DFT results

| Formula | System | Functional | Remark | Common logarithm of an upper bound to k in s⁻¹ at 300 °C, N₂ bath gas at 100 Pa |
|---|---|---|---|---|
| gas-phase reaction Al(CH3O)Cl2 → Al(CH3O)Cl + Cl | - | a collision-limit estimate on ωB97M-V//PBE0-D3(BJ) with Lindemann falloff | not checked against measurements | -28.4 |
| gas-phase reaction Hf(N(CH3)2)3Cp → Hf(CH3NCH2)(N(CH3)2)Cp + HN(CH3)2 | - | transition-state theory on ωB97M(2)//PBE0-D3(BJ) with Lindemann falloff | the same calculation in ωB97M-V missed its lab check on main-group rates; the saddle lies below the separated products | -1.3 |
| gas-phase reaction (CH3)2NNH2 → CH3NNH2 + CH3 | - | a collision-limit estimate on ωB97M(2)//PBE0-D3(BJ) with Lindemann falloff | not checked against measurements | -6.0 |
| the gas-phase reaction cymene → cyclo[C(CH3)CHCHC(CHCH3)CHCH] + CH3 | cymene: p-cymene | a collision-limit estimate on r2SCAN-D4//PBE0-D3(BJ) with Lindemann falloff | not checked against measurements | -6.1 |